First-principles data

* interstitial hydrogen in amorphous indium gallium zinc oxide (In:Ga:Zn = 5:1:3), 168-atom supercell, sample 2: HSE06 (remark: a learned potential made the glass; not checked against measurements; the RPA puts such levels lower in energy) position of the (+1/-1) defect level below the bottom of the conduction band (energetically most favourable site for each charge, hydride centres only at -1) -1.02 eV, energy separation EC − ET for the +1/-1 transition between the lowest-energy sites of the two charge states -0.83 eV
* interstitial O2 molecule in InGaZnO4 (amorphous, 270 K/ps cooling), void-adjacent site where it sits as triplet O2 in charge state 0, one O not bonded to any metal, the other bonded to In at 2.59 Å: r²SCAN (remark: a learned potential made the glass; not checked against measurements, and a related check on crystals missed; one site in one model; in a larger cell the conduction band may take its electrons) transition level ε(0/−2) measured down from the CBM 0.38 eV, transition level ε(−1/−2) measured down from the CBM -0.08 eV
* F on O's site in amorphous Ga-Zn oxide (Ga:Zn = 1:5), at an O site originally bonded to Ga at 1.84 Å, Zn at 1.96 Å, Zn at 2.06 Å, Zn at 2.15 Å: DD-PBE0 (remark: a learned potential made the glass; not checked against measurements; one site in one model; the ion has left its site, so it's more like an interstitial near a neutral vacancy) transition level ε(+1/−1) measured down from the CBM 0.32 eV
* chlorine incorporated in place of oxygen in an amorphous oxide of In, Ga and Zn in the atomic ratio 2:1:1, O site originally coordinated by four In atoms at 2.10, 2.17, 2.19 and 2.38 Å: HSE06 (remark: a learned potential made the glass; not checked against measurements; one site in one model) transition level ε(+1/−1) measured down from the CBM -0.15 eV